Simulation summary

Formula	System	Method	Remark	Result
CH3CH(CH3)NCHCH3 adsorbed on Al/Cu-terminated η2-CuAl(001) (axes b < c < a)	-	rev-vdW-DF2	-	change in zero-point energy upon adsorption 0.03 eV; net atoms-in-molecules (AIM) charge of the adsorbate -1.53 e; adsorption-induced work function shift Δφ for a surface area of 1.23 nm² per adsorbate -0.34 eV; highest adsorbate normal-mode frequency (harmonic approximation) 3034 cm^-1
Ru(tmm)(CO)3 adsorbed on Al/Ru-terminated RuAl(110)	tmm: trimethylenemethane	rev-vdW-DF2	a pose with a barely broken bond is lower; some starts fell apart, so it may be short-lived	change in zero-point energy upon adsorption -0.06 eV; net atoms-in-molecules (AIM) charge of the adsorbate -1.85 e; adsorption-induced work function shift Δφ for a surface area of 1.77 nm² per adsorbate -0.02 eV; highest adsorbate normal-mode frequency (harmonic approximation) 3108 cm^-1
Rh(CH3COCHCOCH3)3 adsorbed on the (100) face of rhodium	acac: acetylacetonate	rev-vdW-DF2	-	change in zero-point energy upon adsorption -0.12 eV; net atoms-in-molecules (AIM) charge of the adsorbate -0.54 e; adsorption-induced work function shift Δφ for a surface area of 1.82 nm² per adsorbate -1.30 eV; highest adsorbate normal-mode frequency (harmonic approximation) 3113 cm^-1
Si/Ti-terminated Ti5Si3(0001) with adsorbed cyclo-CH(SiH3)CHCHCHCH	-	rev-vdW-DF2	the program warned about an electronic state; some starts fell apart, so it may be short-lived	change in zero-point energy upon adsorption 0 eV; adsorption-induced work function shift Δφ for a surface area of 1.44 nm² per adsorbate 0.11 eV; highest adsorbate normal-mode frequency (harmonic approximation) 3135 cm^-1
cyclo[C(CH3)(SiI3)CHCHCHCH]/HfSi(210) (Si termination, b < c < a)	-	rev-vdW-DF2	an adsorbate has partly split; some starts fell apart, so it may be short-lived	change in zero-point energy upon adsorption -0.03 eV; net atoms-in-molecules (AIM) charge of the adsorbate -1.22 e; adsorption-induced work function shift Δφ for a surface area of 2.14 nm² per adsorbate 0.08 eV; highest adsorbate normal-mode frequency (harmonic approximation) 3137 cm^-1